Calculated properties

Q: What does r²SCAN give for an O atom (bonded to 2 In and 2 Zn; 3.55 Å from the defect) at an O vacancy holding two H (charge +2; as one H on metal and a hydroxyl; the missing O was bonded to 1 In and 3 Zn; nearest metals Zn at 1.7 Å, In at 1.9 Å, Zn at 2.2 Å, Zn at 2.7 Å and In at 3.3 Å) in amorphous oxide of In and Zn in the atomic ratio 1:2 (remark: such values missed their lab check; a learned potential made the glass)?
A: The nuclear quadrupole coupling constant C_Q of ¹⁷O is 3.05 MHz and the ηQ is 0.49.

Task: estimate the r²SCAN result for an O atom (bonded to 3 Ga; 2.62 Å from the defect) at an O vacancy (charge +2; the missing O was bonded to 2 Ga and 1 Zn; nearest metals Ga at 2.2 Å, Zn at 2.5 Å, Ga at 2.9 Å, Ga at 3.0 Å and Ga at 3.2 Å) in amorphous oxide with a metal composition of In:Ga:Zn = 1:4:1 (remark: such values missed their lab check; a learned potential made the glass; includes a lasting rearrangement of the glass).
Answer: nuclear quadrupole coupling constant C_Q of ¹⁷O 5.61 MHz and ηQ 0.07

Task: estimate the r²SCAN with semicore states result for an O atom (bonded to 2 Ga and 1 Zn at 1.84 to 2.04 Å) in amorphous oxide of Ga and Zn in the atomic ratio 2:1 (non-defective cell, melt-quench realization 7) (remark: such values missed their lab check; a learned potential made the glass).
Answer: nuclear quadrupole coupling constant C_Q of ¹⁷O 5.30 MHz

Task: estimate the r²SCAN result for an O atom (bonded to 1 In and 2 Ga; 2.52 Å from the defect) at an O vacancy holding one H (charge +1; as H on metal; the missing O was bonded to 3 Ga; nearest metals Ga at 1.7 Å, Ga at 2.0 Å, Ga at 2.3 Å, Ga at 3.3 Å and In at 3.5 Å) in amorphous oxide of In and Ga in the atomic ratio 1:1 (remark: such values missed their lab check; a learned potential made the glass).
Answer: nuclear quadrupole coupling constant C_Q of ¹⁷O 5.86 MHz and ηQ 0.33

Q: What does LAK on r²SCAN geometries give for an O atom (bonded to 1 In and 3 Zn; 2.89 Å from the defect) at interstitial H (charge -1; as a hydroxyl; nearest metals Zn at 2.4 Å, In at 2.4 Å, Zn at 2.4 Å, In at 2.5 Å and Zn at 2.9 Å) in amorphous oxide with a metal composition of In:Ga:Zn = 5:1:6 (remark: such values missed their lab check; a learned potential made the glass; the structure isn't a minimum in HSE06; it may ionize in a larger cell; metals trap two of the electrons, and in HSE06 such forms are almost never as stable as charge +1)?
A: The nuclear quadrupole coupling constant C_Q of ¹⁷O is 1.49 MHz.

Q: What does r²SCAN give for an O atom (bonded to 1 Ga and 2 Zn; 3.44 Å from the defect) at an O vacancy (charge 0; the missing O was bonded to 2 In and 1 Zn; nearest metals In at 1.7 Å, In at 1.9 Å, Zn at 2.0 Å, Zn at 2.9 Å and Ga at 3.6 Å) in amorphous oxide with a metal composition of In:Ga:Zn = 2:1:2 (remark: such values missed their lab check; a learned potential made the glass)?
A: The nuclear quadrupole coupling constant C_Q of ¹⁷O is 4.17 MHz and the ηQ is 0.47.

Q: What does HSE06 on r²SCAN geometries give for an O atom (bonded to 1 In, 1 Ga and 1 Zn; 3.44 Å from the defect) at an O vacancy (charge 0; the missing O was bonded to 1 In and 2 Zn; nearest metals Zn at 1.6 Å, In at 1.6 Å, Zn at 1.9 Å, Ga at 3.4 Å and Ga at 3.6 Å) in amorphous In-Ga-Zn oxide (In:Ga:Zn = 1:2:1) (remark: such values missed their lab check; a learned potential made the glass; the sign means little, as η is near 1)?
A: The nuclear quadrupole coupling constant C_Q of ¹⁷O is 4.07 MHz.

Task: estimate the HSE06 on r²SCAN geometries result for an O atom (bonded to 2 In and 2 Ga; 3.18 Å from the defect) at an O vacancy holding one H (charge -1; as H on metal; the missing O was bonded to 3 Ga; nearest metals Ga at 1.6 Å, In at 2.2 Å, Ga at 2.3 Å, Ga at 2.9 Å and Ga at 3.4 Å) in amorphous oxide of In and Ga in the atomic ratio 1:2 (remark: such values missed their lab check; a learned potential made the glass; metals trap two of the electrons, and in HSE06 such forms are almost never as stable as charge +1).
Answer: nuclear quadrupole coupling constant C_Q of ¹⁷O 1.81 MHz